Calculated properties

According to r2SCAN, LaMoGe3 (space group P63/mmc, No. 194) has a shear modulus of elasticity of 75 GPa and a Young's modulus of 186 GPa.
At the r2SCAN level, Mg3WO6 (space group R-3, No. 148) shows a shear modulus of elasticity of 73 GPa and a Young's modulus of 188 GPa.
At the r2SCAN+rVV10 level, GeTe2 (space group I-42d) shows a shear modulus of elasticity of 10 GPa and a Young's modulus of 24 GPa.
According to r2SCAN, Mg4Te3Se (space group P-4m2) has a shear modulus of elasticity of 14 GPa and a Young's modulus of 39 GPa.
According to r2SCAN+rVV10, β-SrHfS3 has a shear modulus of elasticity of 44 GPa and a Young's modulus of 111 GPa.
At the r2SCAN level, α-Al2O3 shows a shear modulus of elasticity of 165 GPa and a Young's modulus of 407 GPa. Experimentally, it has a shear modulus of 162 GPa (isotropic average) and a Young's modulus of 380 GPa (α).
At the r2SCAN+rVV10 level, CdAlBiTe (space group R3m) shows a shear modulus of elasticity of 19 GPa and a Young's modulus of 51 GPa.
According to r2SCAN, Sc3AsS2 (space group Immm, No. 71) has a shear modulus of elasticity of 63 GPa and a Young's modulus of 155 GPa.
At the r2SCAN+rVV10 level, Zr2ZnIn3 (space group Cmmm, No. 65) shows a shear modulus of elasticity of 59 GPa and a Young's modulus of 147 GPa.
At the r2SCAN+rVV10 level, KSbS2 (space group C2/c, No. 15) shows a shear modulus of elasticity of 9 GPa and a Young's modulus of 24 GPa.
At the r2SCAN level, PrPdSn (space group P-62m, No. 189) shows a shear modulus of elasticity of 44 GPa and a Young's modulus of 114 GPa.
According to r2SCAN, CeMn4Al8 (space group I4/mmm) has a shear modulus of elasticity of 78 GPa and a Young's modulus of 180 GPa.